DFT results

| formula | space group | system | method | remark | result |
|---|---|---|---|---|---|
| AlPd5Zn4 | P4/mmm | (110)-oriented surface, slab thickness = 8.6 Å | HSE06 hybrid DFT | - | work function 4.68 eV |
| Co5Nb | Cmmm | (100)-oriented surface, slab thickness = 7.1 Å | SCAN+rVV10 | - | work function 4.39 eV |
| MgNi6Ga8 | R-3 | (0001) surface, 9.6 Å film | r²SCAN-L | doubtful: it includes the strain energy of another functional's geometry | surface energy 1.38 J/m² |
| Ca2SnTe3 | Immm | (100)-oriented surface, slab thickness = 8.9 Å | HISS | - | computed band gap 1.33 eV |
| NaPdTl2F6 | I4/mmm | (100) surface, 5.9 Å film | DFT (PBEsol) | - | surface energy 0.29 J/m² |
| GaIn5S2Se4 | P3m1 | neutral V_{In} center (site 3 of 5), 36-atom supercell, referenced to the pure elements | HSE06+D3(BJ) | doubtful: it includes the strain energy of another functional's geometry | formation energy 3.11 eV |
| Al2As5Ga5Sb2 | P1 | neutral Al_{As} center (site 1 of 5), 28-atom supercell, referenced to the pure elements | HSE06 hybrid DFT | doubtful: it includes the strain energy of another functional's geometry | formation energy 2.76 eV |
| A15 SnV3 | - | Ti_{Sn} center, 12.5% Ti doping | r2SCAN meta-GGA | - | lattice constant a 4.924 Å; mean distance from the doped site to its 12 nearest neighbours 2.696 Å; change in volume per atom -0.710 % |
| AsLa2Pd4Sb3 | P-4m2 | neutral Sb_{Pd} center (site 3 of 3), calculated in a cell of 30 atoms | HSE06 hybrid DFT | - | density of states within about 0.4 eV of the Fermi level 0.348 states/eV per atom |
| Ba4InZn2 | R-3m | - | DFT (PBEsol) | - | density of states within about 0.2 eV of the Fermi level 0.925 states/eV per atom |
| Fe2Nb4NiPtSn4 | I-4 | - | HSE06 hybrid DFT | - | elastic Debye temperature 367.8 K |
| Hg2Zn3Te5 | R3m | (11-20) surface, 8.8 Å film | r2SCAN meta-GGA | - | surface energy 0.20 J/m² |
| Pt5Yb | P6/mmm | - | DFT (PBEsol) | doubtful: two programs disagree under PBEsol | density of states within about 0.4 eV of the Fermi level 0.634 states/eV per atom |
| CuMg2Sc3 | P4/mmm | - | SevenNet-l3i5 (machine-learned potential) | - | shear modulus (Hill average) 18.89 GPa; Young's modulus (Hill average) 50.66 GPa; elastic constant C11 83.93 GPa; elastic constant C12 40.84 GPa; elastic constant C13 48.28 GPa; elastic constant C33 52.14 GPa |
| perovskite CaNbO3 | - | (100)-oriented surface, slab thickness = 5.6 Å | HSE06 hybrid DFT | doubtful: it includes the strain energy of another functional's geometry | surface energy 1.17 J/m² |
| Ir4Sb3SnSr2 | P-4m2 | - | optB88-vdW | - | density of states within about 0.4 eV of the Fermi level 0.557 states/eV per atom |
| GeS2 | P4_2/nmc | Bi_{Ge} center, sublattice concentration 1/8 | DFT-LDA | doubtful | net spin moment of the cell 0.191 μB; largest spin moment on one atom 0.016 μB |
| LiMnO5P | P-1 | neutral V_{Mn} center (site 2 of 2), calculated in a cell of 32 atoms | DD-RSH-CAM | doubtful: a reported test of magnetic order or of stability may not show what is said of it | net spin moment of the cell 1 μB |
| Cu4MnS5 | I-4 | (100)-oriented surface, slab thickness = 12.1 Å | DFT (PBEsol) | - | computed band gap 0.00 eV |
| AgAl3Ta2 | P6_3/mmc | (10-10)-oriented surface, slab thickness = 9.0 Å | SOGGA | - | density of states within about 0.2 eV of the Fermi level 0.461 states/eV per atom |
| CuNb2O6 | P-1 | Fe_{Cu} center, sublattice concentration 1/4 | HISS | not the ground state | computed gap between filled and empty levels 0.174 eV; net spin moment of the cell 7 μB; largest spin moment on one atom 4.270 μB |
| AgHfZn | P4/nmm | - | SevenNet-0 (machine-learned potential) | doubtful: it relaxed to a cell whose proportions differ from the given one's by over 8% | formation energy -0.12 eV per atom |
| CoFeHf8Zn2 | I4/mmm | - | DFT (PBEsol) | - | bulk modulus 131 GPa |
| GaGe4Ni2Sc4 | C2/m | - | HSE06 hybrid DFT | - | density of states within about 0.4 eV of the Fermi level 0.296 states/eV per atom |